Ba3F10Nb [Cmcm], for T = 300 K
functional: r2SCAN
a-axis lattice thermal conductivity: 1.2 W/mK
b-direction phonon thermal conductivity k_ph: 1.1 W/mK
lattice thermal conductivity along the c axis: 1.7 W/mK

Ag3NSeO3 [R3c], at 300 K
functional: r2SCAN
a-axis lattice thermal conductivity: 0.83 W/mK
b-direction phonon thermal conductivity k_ph: 0.83 W/mK
lattice thermal conductivity along the c axis: 0.91 W/mK

KNa3O5W [C2/m], for T = 300 K
functional: r2SCAN
lattice thermal conductivity (k_L): 1.9 W/mK
isotopically pure κ_ph: 1.9 W/mK
lattice thermal conductivity including grain-boundary scattering (100 nm grains): 1.6 W/mK
lattice contribution to the thermal diffusivity: 0.85 mm²/s
volumetric heat capacity at constant volume: 2.29 MJ/(m³ K)
heat-capacity-weighted mean anharmonic linewidth relative to frequency (%): 3.9

Al4CuInS8 [R3m], for T = 300 K
functional: r2SCAN
a-axis lattice thermal conductivity: 4.5 W/mK
b-direction phonon thermal conductivity k_ph: 4.5 W/mK
lattice thermal conductivity along the c axis: 5.4 W/mK

Ba6STe5 [C2/m], for T = 600 K
functional: r2SCAN+rVV10
lattice thermal conductivity (k_L): 1.6 W/mK
isotopically pure κ_ph: 1.6 W/mK
lattice thermal conductivity including grain-boundary scattering (100 nm grains): 1.3 W/mK
lattice contribution to the thermal diffusivity: 1.6 mm²/s
volumetric heat capacity at constant volume: 1.00 MJ/(m³ K)
heat-capacity-weighted mean anharmonic linewidth relative to frequency (%): 4.5

CdGa4As4Se [R3m], at 600 K
functional: r2SCAN
lattice thermal conductivity (k_L): 5.0 W/mK
isotopically pure κ_ph: 5.0 W/mK
lattice thermal conductivity including grain-boundary scattering (100 nm grains): 3.6 W/mK
lattice contribution to the thermal diffusivity: 2.9 mm²/s
volumetric heat capacity at constant volume: 1.71 MJ/(m³ K)
heat-capacity-weighted mean anharmonic linewidth relative to frequency (%): 2.0

HgK2O2 [I4/mmm], for T = 300 K
functional: r2SCAN
a-axis lattice thermal conductivity: 3.0 W/mK
b-direction phonon thermal conductivity k_ph: 3.0 W/mK
lattice thermal conductivity along the c axis: 4.3 W/mK

O13Sc2Zr5 [R3], for T = 300 K
functional: r2SCAN
lattice thermal conductivity (k_L): 2.0 W/mK
isotopically pure κ_ph: 2.0 W/mK
lattice thermal conductivity including grain-boundary scattering (100 nm grains): 1.7 W/mK
lattice contribution to the thermal diffusivity: 0.72 mm²/s
volumetric heat capacity at constant volume: 2.74 MJ/(m³ K)
heat-capacity-weighted mean anharmonic linewidth relative to frequency (%): 6.2

Al6C3N2 [R-3m], for T = 600 K
functional: r2SCAN
a-axis lattice thermal conductivity: 19 W/mK
b-direction phonon thermal conductivity k_ph: 19 W/mK
lattice thermal conductivity along the c axis: 12 W/mK

AgBiS8Y4 [R3m], for T = 300 K
functional: r2SCAN+rVV10
lattice thermal conductivity (k_L): 1.7 W/mK
isotopically pure κ_ph: 1.7 W/mK
lattice thermal conductivity including grain-boundary scattering (100 nm grains): 1.1 W/mK
lattice contribution to the thermal diffusivity: 1.2 mm²/s
volumetric heat capacity at constant volume: 1.48 MJ/(m³ K)
heat-capacity-weighted mean anharmonic linewidth relative to frequency (%): 2.5

sarcopside-type Co3O8P2, for T = 300 K
functional: r2SCAN+U
a-axis lattice thermal conductivity: 3.9 W/mK
b-direction phonon thermal conductivity k_ph: 5.3 W/mK
lattice thermal conductivity along the c axis: 3.8 W/mK

Ca4Cl6O [P63mc], for T = 300 K
functional: r2SCAN
lattice thermal conductivity (k_L): 1.0 W/mK
isotopically pure κ_ph: 1.0 W/mK
lattice thermal conductivity including grain-boundary scattering (100 nm grains): 0.93 W/mK
lattice contribution to the thermal diffusivity: 0.59 mm²/s
volumetric heat capacity at constant volume: 1.73 MJ/(m³ K)
heat-capacity-weighted mean anharmonic linewidth relative to frequency (%): 4.8